Calculated properties

crystal	space group	case	theory	remark	result
gas-phase dissociative electron capture by Sr(allyl) producing allyl⁻ and a free Sr atom	-	-	CCSD(T)//ωB97X-D3(BJ)	not checked against measurements	thermochemical threshold at 0 K 1.02 eV
dissociative attachment process e + RhOF2 → F + RhOF⁻ in the gas phase	-	-	CCSD(T)//ωB97X-D3(BJ)	not checked against measurements; some of this molecule's thresholds have a large triples correction	thermochemical threshold at 0 K 0.73 eV
Cu2O(100) with 5.6 bridging OH per nm² (a model of copper's native oxide)	-	reaction O-H* + AlMe2(OiPr) → O-AlMe2* + iPrOH (AlMe2(OiPr) = isopropoxodimethylaluminium), 1.43 nm² cell, gas at 10 Pa	transition-state theory on r2SCAN+rVV10	this method missed its lab check on sticking probabilities	base-10 logarithm of the reverse rate coefficient in s⁻¹ at 250 °C 6.8; log10 γ (γ = reaction probability per collision) at 250 °C 0.0
BuSH adsorbed on W(110), with half a layer of O in threefold hollows (2×1)	-	coverage 0.88 per nm², reacted: split into C4H9S (on W) and H (on W), 1 S-H bond opened	r2SCAN+rVV10	not checked against measurements; other products may be lower	reaction energy for chemisorption from the gas, with reaction at the surface (negative = exothermic) -2.71 eV
interstitial oxygen at the commensurate interface between Al3Sc(111) and the titanium-terminated TiN(111) surface	-	interfacial solute density of one atom per 0.87 nm², 1:4 surface cells in coincidence at 0°, TiN side strained by -3.4% and -3.4%	r2SCAN meta-GGA	not checked against measurements; an idealized interface, with no sites tried inside the TiN; the conductor would break within itself first	fracture-surface segregation energy of an interstitial solute relative to bulk Al3Sc, solute on the TiN side (negative if bound) -2.45 eV
MoSi2	I4/mmm	freestanding 0.56-nm-diameter nanowire oriented along the [100] direction, 6 atoms/cell, cell formula Mo2Si4	PBEsol on rescaled r2SCAN geometries	not checked against measurements; partly reconstructed from the ideal cut	energy per atom relative to the bulk crystal at 0 K 1.601 eV per atom; excess energy per unit nominal surface area at 0 K 2.72 J/m^2
amorphous Si2N2O (1.7 NH2/nm², 3.4 OH/nm², 3.4 NH/nm²)	-	reaction N-H* + GeH4 → N-GeH3* + H2, 1.18 nm² supercell	r2SCAN+rVV10	its edge-sharing tetrahedra may be unusually reactive; one patch of a glass that a learned potential made; the slab has a lower form	d_Ge-N (new bond, product state) 1.85 Å
surface reaction RhCl(PF3)2(ads) + BH2(ads) → Rh(PF3)2(ads) + BH2Cl(ads) on Rh(211)	-	-	harmonic transition-state theory on RPBE//rev-vdW-DF2	the barrier may be far too high, as the path may not begin at the reactant's lowest pose; the path may not begin at the reactant's pose; only an estimate, as no saddle converged; further bonds break past the saddle	common logarithm of the rate constant of the back reaction in s⁻¹ per site, at 300 °C and unit coverages 5.8
Al adatom on Cu(100)	-	-	r2SCAN+rVV10	this method missed its lab check on metal adatoms	adsorption energy relative to the free atom (negative = bound) -3.787 eV
single Mo_ad on bare, dimerized Si(100) (buckled, p(2×2))	-	-	transition-state theory on PBEsol with r2SCAN+rVV10's prefactor	the same calculation in r2SCAN+rVV10 missed its lab check on barriers; it lies within the top layers, so is no ordinary adatom; probably depends on the cell's size; assumes that the spin changes freely along the path	per-path rate constant for hopping in the lowest-barrier direction at 25 °C 2.3e-26 s⁻¹; per-path rate constant for hopping in the lowest-barrier direction at 100 °C 1.5e-18 s⁻¹; per-path rate constant for hopping in the lowest-barrier direction at 250 °C 1.3e-09 s⁻¹; per-path rate constant for hopping in the lowest-barrier direction at 400 °C 0.00011 s⁻¹
Cl⁻ production by DEA to gas-phase MgFCl with MgF as the neutral fragment	-	-	r2SCAN-D4//ωB97X-D3(BJ)	not checked against measurements	thermochemical threshold at 0 K 1.10 eV
amorphous Al2O3 with 7.2×10¹⁴ OH/cm²	-	tetrakis(dimethylamido)hafnium adsorbed on a full inhibitor layer of aniline (bound by aniline + OH* → C6H6N* + H2O; 4.5 per nm²), 1.11 nm² supercell	HSE06-D3(BJ)//r2SCAN+rVV10	not checked against measurements; one patch of a glass that a learned potential made; the slab has a lower form	molecular adsorption energy (negative if bound) -0.75 eV
α-quartz SiO2	P3221	As_{i} center, each chemical potential set to the energy per atom of the pure element	HSE06 hybrid DFT	a lower state may be missing; not checked against measurements	formation energy with the Fermi level at midgap 5.29 eV; defect charge state q (EF at midgap) 0.00 e; E_form at the VBM (q = +3) -2.13 eV; E_form at the VBM (q = +2) -0.85 eV; E_form at the VBM (q = +1) 2.17 eV; E_form at the VBM (q = 0) 5.29 eV
clean GaN (10-10)	-	reaction GeH4(g) → GeH3* + H* (dissociative adsorption; GeH3 goes to the N atom and H to the Ga atom) at two bonded surface atoms (bare Ga and bare N), 1.32 nm² surface cell	transition-state theory on RPBE//r2SCAN+rVV10	r2SCAN+rVV10 missed its lab check on barriers	log₁₀ of the rate of crossing the barrier from the gas, per free site, in s⁻¹, at p = 1 Torr and T = 700 °C -0.7; log₁₀ of the rate of crossing the barrier from the gas, per free site, in s⁻¹, at p = 1 Torr and T = 900 °C 0.0; log₁₀ of the rate of crossing the barrier from the gas, per free site, in s⁻¹, at p = 1 Torr and T = 1100 °C 0.5
H-precovered AlN(0001)	-	reaction NH3(g) + H* → NH2* + H2(g) (exchange with a surface group; the molecule's H atom bonds to the surface group's H atom, and the rest of the molecule stays on the surface) at a surface Al atom, 3/4 ML H, 1.00 nm² supercell	RPBE//r2SCAN+rVV10	not checked against measurements	activation barrier relative to the adsorbed state 1.39 eV; TS energy vs. separated reactants -0.59 eV; backward barrier from the adsorbed products 0.63 eV
lone Fe atom on a one-layer-thick, defect-free h-BN membrane without a substrate	-	-	r2SCAN+rVV10	this method missed its lab check	E_sheet + E_free atom − E_sheet+atom at the most stable site 0.39 eV; saddle-point energy for permeation relative to the free atom 4.89 eV; energy at the most stable site relative to bulk Fe 4.49 eV; energy at the through-sheet saddle point with respect to bulk iron 9.77 eV
CH3C(O)O adsorbed on the Ru(10-15) surface	-	-	RPBE//rev-vdW-DF2	the same calculation in rev-vdW-DF2 missed its lab check	formation energy relative to CH4(g), H2O(g) and H2(g) 1.30 eV
3C-SiC	F-43m	Ir_{Si} center, defect charge of +1	PBEsol (partly with r2SCAN force constants) + T-matrix	not checked against measurements; the defect's scattering is probably a little low; a weak resonance can come from the cell's size; from a small supercell, whose images affect the defect strongly	phonon-scattering resonance frequency f_res 3.3 THz
zinc-blende GeSi	F-43m	Hf on Si's site, with the pure elements as reservoirs	r2SCAN with HSE06 band edges	not checked against measurements	formation energy with the Fermi level at midgap 2.16 eV; defect charge state q (EF at midgap) 0.00 e
CsCl-type ScAg	-	geometry optimized at the r²SCAN level	LAK + Boltzmann transport with a constant mean free path	not checked against measurements	relative resistivity change in a transverse magnetic field (orbital effect, averaged over three axes, B times mean free path of 100 T nm) 1.0 %; relative resistivity change in a transverse magnetic field (orbital effect, averaged over three axes, B times mean free path of 1000 T nm) 21 %; orbital contribution to the longitudinal magnetoresistance at Bλ = 100 T nm, averaged over x, y and z 0.28 %; orbital contribution to the longitudinal magnetoresistance at Bλ = 1000 T nm, averaged over x, y and z 5.5 %
cubic Sc2O3	Ia-3	Hf on Sc's site, on the 24d site with 6 O neighbours at a mean 2.12 Å	HSE06 hybrid DFT	this charge state isn't settled	nearest-neighbour distance dNN of Hf (neighbour: O), charge +1 2.06 Å; magnitude of the Hf displacement from its lattice site for defect charge +1 0.01 Å; nearest-neighbour distance dNN of Hf (neighbour: O), charge -1 2.06 Å; magnitude of the Hf displacement from its lattice site for defect charge -1 0.25 Å
gaseous WOF4(AsH3)	-	name: (arsine)tetrafluorooxotungsten	binary-encounter-Bethe (BEB) theory on Hartree-Fock orbitals with an ωB97M-V threshold	not checked against measurements; Hartree-Fock's electronic state may differ from DFT's	total electron impact ionisation cross-section at 12 eV 0.0822 Å²; total electron impact ionisation cross-section at 15 eV 0.436 Å²; total electron impact ionisation cross-section at 20 eV 2.11 Å²; total electron impact ionisation cross-section at 30 eV 6.11 Å²; total electron impact ionisation cross-section at 50 eV 10.1 Å²; total electron impact ionisation cross-section at 70 eV 11.6 Å²
a shorted capacitor of polar (Pca21) ZrO2 (001) between C-ended TaC(111) electrodes	-	8 cation planes thick, rock-salt TaC strained to fit the film, abrupt single-domain model, polarization counted from cubic fluorite	PBEsol with a finer k-mesh on r2SCAN+rVV10 geometries	the same calculation in r2SCAN+rVV10 missed its lab check; an electrode reconstructed; includes any change in the interface's bonding	electron barrier change ΔΦn upon polarization switching (away from the electrode minus toward it) -0.03 eV
cyclo[C(CCH2)CCHCHCH] adsorbed on Si-terminated NiSi2(111)	-	-	r2SCAN+rVV10//rev-vdW-DF2	the same calculation in rev-vdW-DF2 missed its lab check	formation energy relative to CH4(g) and H2(g) 9.44 eV